Q: What does r²SCAN+rVV10 give for the reaction Si-O + H2 → Si-H + H-O of one molecule with one Si-O bond in Si27C18O45H54 model of porous organosilicate glass (SiCOH) with two methyls for every three silicon atoms (at one 1.64 Å bond picked for a low transition state and for a low product, with the attacked Si bonded to 3 O and 1 C, and the leaving O to 2 Si at an angle of 128° to the bond, with the molecule beside it, before it reacts) (remark: the glass is a bond-switching model)?
A: The attacked-Si Bader charge is 3.14 e, the Bader charge on the leaving O atom is -1.64 e, the Bader charge on the attacking H atom of the molecule is -0.02 e and the Bader charge on the transferred H atom is 0.02 e.

Q: What does r²SCAN+rVV10 give for the reaction Si-H + H2S → Si-SH + H2 of one molecule with one Si-H bond in amorphous SiCN:H with a hydrogen content of 39 at.% (simulation cell Si36N22C28H54) (at one 1.49 Å bond picked as typical, with the attacked Si bonded to H at 1.49, N at 1.73, N at 1.78 and C at 1.95 Å, and the leaving H to 1 Si, before the molecule comes) (remark: the glass is a bond-switching model)?
A: The attacked-Si Bader charge is 2.88 e and the Bader charge on the leaving H atom is -0.68 e.